Computed values

Calculations on Ca on Al's site next to Zn on Al's site in α-Al2O3 (R-3c) (charge -1, spin 1/2, about C1 symmetry, nucleus: Al with 6 O at 1.85 to 1.98 Å, 1.85 Å from the atom with the most spin) with DD-PBE0 on HSE06 geometries (remark: the isotropic part lacks core polarization) yield an isotropic hyperfine parameter a for ²⁷Al of -14.6 MHz and a ²⁷Al anisotropic hyperfine constant b (A∥ = a + 2b) of 0.76 MHz. With hybrid DFT (HSE06), we obtain for a complex of a substitutional hafnium impurity at the aluminum site and a substitutional zinc impurity at the aluminum site in AlN (charge -1, spin 1/2, about Cs symmetry, nucleus: Al with 4 N at 1.87 to 1.91 Å, 3.26 Å from the atom with the most spin) (remark: the isotropic part lacks core polarization) an isotropic hyperfine parameter a for ²⁷Al of 36.3 MHz and a ²⁷Al anisotropic hyperfine constant b (A∥ = a + 2b) of 1.84 MHz.